| crystal | space group | system | theory | remark | calculated band gap [eV] | measured |
|---|---|---|---|---|---|---|
| Na1 Tl1 | Fd$\bar{3}$m, No. 227 | - | PW91 | - | 0.0 | - |
| AlGaSe3 | R32 | - | HSE06@PBE | doubtful: the step to a band edge, which was taken from another method's bands, may not hold here | 0.8 | - |
| Ca1 Cl1 P1 Sr1 | P4/mmm, No. 123 | - | DFT-HSE06 | - | 0.8 | - |
| Rb4HgP2 | R-3m | - | PBE0@PBE | - | 2.1 | - |
| O1 Zn1 | P4$_{2}$/mnm, No. 136 | - | GW (G₀W₀@PBE) | - | 1.7 | O1 Zn1 (phase not stated): band gap = 3.37 eV (bulk literature value) |
| Ba1 Pt2 S3 | P4$_{1}$2$_{1}$2, No. 92 | (001)-plane biaxial strain: +0.8% | HSE06@PBE | - | 2.0 | - |
| MgBeO2 | P3m1 | - | DFT-r2SCAN | - | 5.3 | - |
| Al1 N8 Sc7 | Cm, No. 8 | lattice parameters set to In$_{7}$AlN$_{8}$ values | DFT (LDA) | - | 2.7 | - |
| Ga4P2AsSb | Amm2 | +3% uniaxial strain along [100] | DFT-HSE06 | - | 0.9 | - |
| TiAg | P4/nmm | on the lattice of TiCd | WC | - | 0.0 | - |
| demicheleite-(Cl) (BiSCl) | - | - | DFT (LDA) | - | 1.6 | band gap = 1.89 eV (SbSI type) |
| Be1 Hg2 Se1 Te2 | I$\bar{4}$m2, No. 119 | - | DFT-PBE | - | 0.0 | - |